Computed values

With DFT (r2SCAN), we obtain for a-Ge49Sb18Se33 (at.%) (remark: a learned potential made the glass) a DC dielectric constant of 25.8.
Calculations on a-Hf0.57Al0.43O1.25N0.35 with DFT (r2SCAN) (remark: a learned potential made the glass) yield a DC dielectric constant of 16.9.
Calculations on a-Si0.59Sr0.24B0.17O0.61N0.71 with r2SCAN+rVV10 (remark: a learned potential made the glass) yield a mean bond length of 2.047 Å and a formation energy per atom of -1.99 eV atom⁻¹.
With r2SCAN with HSE06's shift, we obtain for amorphous Zr81Hf14Si5 oxide (remark: a learned potential made the glass) a computed band gap energy by the Tauc method of 5.02 eV and a refractive index at a wavelength of 633 nm of 2.180.
Calculations on amorphous Si46Sr31Al23 oxide with hybrid DFT (HSE06) (remark: a learned potential made the glass) yield a computed bandgap with tail states of 5.20 eV.
Calculations on a-In2O3–GeO2–SiO2–ZrO2 (58.7 mol% In2O3, 15.9 mol% GeO2, 14.3 mol% SiO2, 11.1 mol% ZrO2) with r2SCAN+rVV10 (remark: a learned potential made the glass) yield a mass density of 6.181 g/cc, a Young's modulus of 102 GPa, a mean coordination of the cations of 5.49, a mean bond length of 2.096 Å and a formation energy per atom of -2.04 eV atom⁻¹.
Calculations on a-C76H24 (density 2.352 g/cm³) with r2SCAN+rVV10 (remark: a learned potential made the glass) yield a Young's modulus of 306 GPa, an average coordination number of 3.36, a mean bond length of 1.478 Å, a formation energy per atom of 0.374 eV atom⁻¹ and a pressure of 8.7 GPa.
Calculations on amorphous Si78Ca13P9 oxide with r2SCAN with HSE06's shift (remark: a learned potential made the glass) yield a computed band gap energy by the Tauc method of 7.25 eV and a refractive index at a wavelength of 633 nm of 1.512.